compound & symmetry & case & method & remark & ⁸⁷Sr Fermi contact constant a [MHz] & ⁸⁷Sr anisotropic hyperfine coupling b (A∥ = a + 2b) [MHz] \\
\hline
monoclinic ZrO2 & P21/c & F on O's site next to Sr on Zr's site, charge 0, spin 1/2, on the O site with 3 Zr at a mean 2.09 Å, about C1 symmetry, nucleus: Sr with 1 F at 2.30 Å and 6 O at 2.32 to 2.48 Å, part of the defect, 2.38 Å from the atom with the most spin & DD-PBE0 on HSE06 geometries & this charge is never the stable one; the isotropic part lacks core polarization & -16.9 & -5.32 \\
tetragonal SrTiO$_3$ & - & point defect Ru$_{Ti}$, charge +1, spin 3/2, about C1 symmetry, nucleus: Sr with 12 O at 2.66 to 2.85 Å, 3.4 Å from the atom with the most spin, mean of 3 alike & DD-PBE0 on HSE06 geometries & some of the distortion may be the host's own; the isotropic part lacks core polarization & -0.56 & -0.13 \\
ferroelectric orthorhombic HfO$_2$ & - & point defect Sr$_{Hf}$, charge -1, spin 1/2, about C1 symmetry, nucleus: Sr with 8 O at 2.32 to 3.04 Å, part of the defect, 2.33 Å from the atom with the most spin & HSE & this charge is never the stable one; the electron may be partly the host's own; the isotropic part lacks core polarization & -19.1 & -7.06 \\